First-principles data

compound & space group & case & theory & result & expt. \\
\hline
orthorhombic cadmium mercury sulfide (CdHgS$_{2}$) & #31 & - & GLLB-SC & calculated band gap 1.07 eV & - \\
MgCdTe2 & P-4m2 & Se substituting for Te, 1 in 16 & PBE & cell length a 4.627 Å; c-axis lattice parameter 6.509 Å; ⟨d⟩ from the doped site to its 4 NNs 2.678 Å; relative change in volume per atom -1.373 % & - \\
triclinic Ge$_{4}$Si$_{6}$W$_{5}$ & #1 & - & PBE & average DOS within approximately ±0.4 eV of the Fermi level 0.182 states/eV per atom & - \\
2H-SnS2 & P-3m1 & sheet, 4 layers & HSE06@PBE & E$_{vac}$ − E$_{CBM}$ 5.01 eV & SnS2 (P-3m1): electron affinity = 4.16 eV (single crystal, 300 K, slight surface contamination, possible band bending, XPS and IPES) \\